Simulation summary

MnZnF<sub>4</sub> in P2/c
functional: r2SCAN+U
heat of formation: -2.8 eV/atom

TiNiCu<sub>4</sub>Se<sub>4</sub> in I-4
functional: r2SCAN+rVV10
heat of formation: -0.4 eV/atom

Ti<sub>2</sub>MnRbO<sub>6</sub> in C2/m
functional: r2SCAN+U+rVV10
heat of formation: -2.8 eV/atom

Pb3C12ClF5 in P1
functional: r2SCAN+rVV10
heat of formation: -1.0 eV/atom

EuWC2 in Pnma
functional: r²SCAN
heat of formation: -0.1 eV/atom

MnP-type SnPd
functional: r²SCAN
heat of formation: -0.5 eV/atom

Na<sub>6</sub>GeAs in P-6m2
functional: GGA-PBE
heat of formation: -0.2 eV/atom

Cr<sub>2</sub>BeF<sub>7</sub> in C2/c
functional: r2SCAN+U
heat of formation: -3.0 eV/atom

GaNbO4 in C2/m
functional: r²SCAN
heat of formation: -2.6 eV/atom

VCrMnS<sub>3</sub> in Cc
functional: r²SCAN
heat of formation: -1.1 eV/atom

TaKF<sub>6</sub> in Fm-3m
functional: r²SCAN
heat of formation: -3.5 eV/atom

Ga<sub>4</sub>NiLa<sub>5</sub> in P-1
functional: r²SCAN
heat of formation: -0.6 eV/atom

Na3PbF6 in P21/c
functional: r²SCAN
heat of formation: -2.6 eV/atom

NCl<sub>5</sub> in R3m
functional: r2SCAN+D4
heat of formation: 0.2 eV/atom

ordered Cs<sub>0.5</sub>Li<sub>0.5</sub>Cl in P4/nmm
functional: GGA-PBE
heat of formation: -1.9 eV/atom

LiCuS in P1
functional: HSE
heat of formation: -0.9 eV/atom